According to DFT-r2SCAN, ScZr2Bi in Cmcm has an average Bader volume per Sc atom of 14.2 Å^3, an average Bader volume per Zr atom of 21.7 Å^3 and an average Bader volume per Bi atom of 40.1 Å^3.
At the DFT-r2SCAN level, LiAcCd<sub>2</sub>O<sub>4</sub> in Cmcm, orthorhombic shows an average Bader volume per Li atom of 2.8 Å^3, an average Bader volume per Cd atom of 14.5 Å^3, an average Bader volume per Ac atom of 20.7 Å^3 and an average Bader volume per O atom of 13.8 Å^3.
At the DFT-r2SCAN level, TiRuIr<sub>2</sub> in P4/mmm, tetragonal shows an average Bader volume per Ti atom of 8.4 Å^3, an average Bader volume per Ru atom of 14.5 Å^3 and an average Bader volume per Ir atom of 16.9 Å^3.
According to r2SCAN+U, Cs2AgCuF6 in I4/mmm has an average Bader volume per Cs atom of 30.0 Å^3, an average Bader volume per Ag atom of 15.3 Å^3, an average Bader volume per Cu atom of 9.3 Å^3 and an average Bader volume per F atom of 13.6 Å^3.
At the DFT-r2SCAN level, BaPd<sub>2</sub>Ga<sub>2</sub>Al in Cmcm, orthorhombic shows an average Bader volume per Ba atom of 26.3 Å^3, an average Bader volume per Pd atom of 22.5 Å^3, an average Bader volume per Ga atom of 19.4 Å^3 and an average Bader volume per Al atom of 10.2 Å^3.
According to r2SCAN+rVV10, CsRbPdSe<sub>2</sub> in Imm2, orthorhombic has an average Bader volume per Cs atom of 35.0 Å^3, an average Bader volume per Rb atom of 28.5 Å^3, an average Bader volume per Pd atom of 22.7 Å^3 and an average Bader volume per Se atom of 32.9 Å^3.
According to DFT-r2SCAN, Mg<sub>6</sub>AuIn<sub>3</sub> in P2<sub>1</sub>/m, monoclinic has an average Bader volume per Mg atom of 8.4 Å^3, an average Bader volume per Au atom of 48.0 Å^3 and an average Bader volume per In atom of 39.0 Å^3.
According to DFT-r2SCAN, TiMnCoGa in Pmmm, orthorhombic has an average Bader volume per Ti atom of 9.9 Å^3, an average Bader volume per Mn atom of 13.3 Å^3, an average Bader volume per Co atom of 14.4 Å^3 and an average Bader volume per Ga atom of 14.9 Å^3.
According to r2SCAN+U, FeInIrO<sub>6</sub> in P-31c, trigonal has an average Bader volume per Fe atom of 8.1 Å^3, an average Bader volume per In atom of 11.2 Å^3, an average Bader volume per Ir atom of 10.5 Å^3 and an average Bader volume per O atom of 11.8 Å^3.
At the DFT-r2SCAN level, Y<sub>3</sub>Co<sub>4</sub>Ga<sub>2</sub> in C2/m, monoclinic shows an average Bader volume per Y atom of 16.9 Å^3, an average Bader volume per Co atom of 18.4 Å^3 and an average Bader volume per Ga atom of 20.1 Å^3.
According to r2SCAN+rVV10, BaTa<sub>4</sub>S<sub>8</sub> in P-1, triclinic has an average Bader volume per Ba atom of 28.5 Å^3, an average Bader volume per Ta atom of 13.1 Å^3 and an average Bader volume per S atom of 23.5 Å^3.
At the r2SCAN+rVV10 level, AmOI in P4/nmm shows an average Bader volume per Am atom of 19.1 Å^3, an average Bader volume per O atom of 12.1 Å^3 and an average Bader volume per I atom of 42.8 Å^3.